r2SCAN meta-GGA gives Cl at the (11-22)[1-100] symmetric tilt grain boundary in hcp Ru (substituting on the most open Ru site, one solute atom per 0.95 nm²) (remark: this method missed its lab check) a segregation energy from substitutional solution in bulk ruthenium (negative when the solute is bound) of -0.59 eV.
transition-state theory on HSE06-D3(BJ)//r²SCAN+rVV10 predicts that the reaction O-H* + AlMe3 → O-AlMe2* + CH4 (AlMe3 = trimethylaluminium) at a full inhibitor layer of bis(dimethylamino)dimethylsilane (bound by SiMe2(NMe2)2 + H* → SiC4H12N* + C2H7N; 2.1 per nm²), less one molecule per cell, on a-SiO2 slab with 4.1 surface OH per nm² (surface cell area 1.45 nm², p = 10 Pa) (remark: not checked against measurements; one patch of a glass that a learned potential made; the reference layer relaxed to a lower form; the slab has a lower form; with estimated vibrations) has a log₁₀ of the net reaction rate per surface site (s⁻¹) at 150 °C, side reactions ignored of 4.0, a log₁₀ of the net reaction rate per surface site (s⁻¹) at 250 °C, side reactions ignored of 3.5 and a log₁₀ of the net reaction rate per surface site (s⁻¹) at 350 °C, side reactions ignored of 2.9.
LAK on r²SCAN geometries gives an O atom (bonded to 2 In and 2 Zn; 3.87 Å from the defect) at interstitial H (charge -1; as a hydroxyl; nearest metals Zn at 2.3 Å, Zn at 2.4 Å, Zn at 2.5 Å, In at 2.8 Å and Zn at 3.0 Å) in amorphous In-Zn-O with In:Zn = 1:2 (remark: such values missed their lab check; a learned potential made the glass; metals trap two of the electrons, and in HSE06 such forms are almost never as stable as charge +1) a ¹⁷O NMR quadrupolar coupling parameter C_Q of 2.58 MHz.
r2SCAN meta-GGA predicts that a Re(Si) center in diamond cubic silicon (space group Fd-3m, cubic) (most stable configuration of each charge state) has an elastic dipole P at charge -1, Fermi level at the valence band maximum, with Pij = P δij (positive for expansion of the host) of 0.2 eV.
B3LYP-D4/C-PCM gives the third transition state of the Si-Ge bond rupture mechanism in the wet etching of SiGe by aqueous OH⁻ (cluster model SiH2(GeH3)-GeH3) (3 further explicit waters, etchant at 1 mol/L, associative path; at this point: H transfer) an interatomic distance r(Si-Ge) for the bond to the departing group of 4.142 Å and an unsigned wavenumber of the imaginary mode of 1321 cm^-1.
detailed balance with unit sticking on rev-vdW-DF2 predicts that AlH2(acac) adsorbed on Al/Co-terminated CoAl(110) (acac: acetylacetonate) (remark: this method missed its lab check on binding energies; some starts fell apart, so it may be short-lived) has a log10 k_des (s⁻¹) at 200 °C of -18.6, a log10 k_des (s⁻¹) at 300 °C of -12.3 and a log10 k_des (s⁻¹) at 400 °C of -7.8.
r²SCAN+rVV10 predicts that a Cl atom (in ClHHfO; bonded to Hf) of the adsorbed product of the step (O)2HfCl2* + H2O → (O)2HfCl(OH)* + HCl (earlier: HfCl4 binds at O-H and loses Cl as HCl, then the grafted group loses Cl as HCl to another O-H) on hydroxylated monoclinic HfO2(-111), with 2.3 terminal OH and 2.3 bridging OH per nm² (coverage 0.76 per nm²) (remark: the product may have lower forms) has an internuclear distance of the chlorine-hafnium bond of 2.36 Å and a vertical distance above the highest heavy atom of the adsorbate-free surface of 2.8 Å.
r²SCAN+rVV10 predicts that anion-substituted wurtzite Al0.75Sc0.25N with 4.17 C and 4.17 O atoms per 100 anion sites (cell and ions relaxed to zero stress, single Al36Sc12C2N44O2 SQS cell) has a CN_eff(O) of 3.7, an average first-shell bond length of O of 1.958 Å, a CN_eff(C) of 3.9 and an average first-shell bond length of C of 2.028 Å.